Computed values

adsorbate-free Mo (110) facet, C atom (bonded to O and Mo, and to 3 Mo of the surface; C-O 1.36 Å, C-Mo 2.51 Å, C-surface Mo 2.02 to 2.28 Å; one of 2 alike) of intact adsorbed Mo(CO)6, surface coverage 0.89 nm⁻² by PBEsol ΔSCF on r2SCAN+rVV10 geometries (remark: its lab check passed, but had no case like this; partly dissociated, with a bond stretched by over 18%) => core-level C 1s binding energy (from the Fermi level, calibrated to one measured line) 284.54 eV
gaseous P(NMe2)2, name: bis(dimethylamido)phosphorus by ωB97M-V//ωB97X-D3(BJ) => change in the cation's energy on relaxing from the neutral's geometry -0.71 eV
fluorosilicate glass (SiOF) with 7% F (modelled as Si36F8O68), reaction Si-O + H2O → Si-OH + H-O of one molecule with one Si-O bond, at one 1.63 Å bond picked as typical, with the attacked Si bonded to 4 O, and the leaving O to 2 Si at an angle of 130° to the bond, at the transition state by r2SCAN+rVV10 (remark: the glass is a bond-switching model) => imaginary wavenumber with the rest of the glass held still 739 cm-1, distance from the attacked Si to the leaving O 1.92 Å, distance from the attacked Si to the molecule's O 1.80 Å, distance from the molecule's O to the transferred H 1.17 Å, distance from the leaving O to the transferred H 1.23 Å
the gas-phase reaction Si(OMe)3(OEt) → SiH(OMe)3 + MeCHO by CCSD(T)//PBE0-D3(BJ) (remark: not checked against measurements) => reaction enthalpy at 298 K 185.9 kJ/mol
one added water molecule (whole or as two hydroxyls) in amorphous In-Zn oxide (In:Zn = 5:1), at a site beside a void where it rests at charge 0 as two hydroxyls, with O bonded to In at 2.23 Å, In at 2.32 Å, In at 2.50 Å, and O bonded to In at 2.14 Å, In at 2.31 Å, In at 2.41 Å by DFT (r2SCAN) (remark: a learned potential made the glass; not checked against measurements, and a related check on crystals missed; one site in one model) => energy as two hydroxyls less that as the whole molecule -0.32 eV
gaseous RuBr⁺, quintet, cation of: ruthenium monobromide by ωB97X-D3(BJ) => Hirshfeld charge on the Ru atom 0.91 e, Hirshfeld charge on the Br atom 0.09 e, Hirshfeld spin population on the Ru atom 3.44, Hirshfeld spin population on the Br atom 0.56
amorphous TiO2 with 4.1 OH per nm², reaction C5H13O2Si* + H2 → C5H14O2Si + H* at a full inhibitor layer of trimethoxy(propyl)silane (bound by Si(nPr)(OMe)3 + H* → SiC5H13O2* + CH4O; 2.0 per nm²), 1.46 nm² cell by r2SCAN+rVV10 (remark: this method missed its lab check on layers' densities and losses; one patch of a glass that a learned potential made) => activation barrier (from the adsorbed state) 2.28 eV, transition-state energy (relative to the separated reactants) 2.17 eV, reaction energy (from the separated reactants to the adsorbed products) 1.34 eV, reaction energy (from the separated reactants to the separated products) 2.44 eV, reaction energy (from the separated reactants to the separated products, with the surface annealed) 2.32 eV, desorption energy of the gaseous product 1.09 eV
amorphous In-Ga-Zn oxide (In:Ga:Zn = 1:1:4), O atom (bonded to 1 In and 3 Zn; 3.33 Å from the defect) at an O vacancy holding one H (charge +1; as H on metal; the missing O was bonded to 4 Zn; nearest metals Zn at 1.9 Å, Zn at 2.1 Å, Zn at 2.4 Å, Zn at 2.8 Å and Zn at 2.9 Å) by HSE06 on r2SCAN geometries (remark: such values missed their lab check; a learned potential made the glass) => quadrupole coupling C_Q of ¹⁷O -3.33 MHz